crystal & space group & functional & remark & mixing enthalpy with respect to C2/m ScNbFeSi$_{2}$ and C2/m ScNbFeGe$_{2}$ [meV/atom] \\
\hline
monoclinic ScNbFeSiGe & Cm, no. 8 & HSE06 & doubtful: it includes the strain energy of another functional's geometry & 3.504 \\